Calculated properties

When the AlBP2(0 1 0) surface (Cm) (8.3 Å film) is calculated with r2SCAN (remark: doubtful: it includes the strain energy of another functional's geometry), the surface energy is 0.81 J m-2.